PBEsol on HSE06 geometries predicts that a B–N defect pair (B_Al–Nᵢ) in aluminum nitride (AlN) (charge +1, spin 1, about Cs symmetry, nucleus: N with 4 Al at 1.84 to 1.87 Å, 2.64 Å from the atom with the most spin) (remark: the ground state is unsure) has a ¹⁴N isotropic hyperfine coupling constant of 3.10 MHz, a dipolar hyperfine coupling T of ¹⁴N (A∥ = A_iso + 2T) of 1.48 MHz, an e²Qq/h (¹⁴N) of -0.26 MHz and an atomic spin population (Voronoi partitioning) of 0.058 electrons.